The reaction Ga(C2H5)2* → GaC2H5* + H* + C2H4(g) (β-hydride elimination; the group's β H atom goes to a surface Si atom that is three or more bonds from its site) at the two atoms of one dimer (Si-Ga(C2H5)2 and Si-H) on otherwise clean Si(001)-2×1 (2.36 nm² cell) was studied in r2SCAN+rVV10 (remark: the initial surface has a lower form; the surface rearranged as it relaxed), where its zero-point energy correction to the reaction energy to the separated products equals -0.16 eV.

The etch step (*Si)GeF3 + F(g) → *Si• + GeF4(g) (F• breaking the last Ge-Si back bond, from the Ge side; once the site has reacted with 2 F2) on Si0.5Ge0.5(100)(2×1) with one F per dimer atom (initial Ge site coordination: 3 F at 1.70/1.74/1.75 Å + 1 Si at 2.38 Å, A_cell = 1.22 nm²) was studied in r2SCAN+rVV10 (remark: one random arrangement of the alloy), where its reaction ZPE change, ΔZPE_rxn (separated products minus separated reactants) equals 0.04 eV.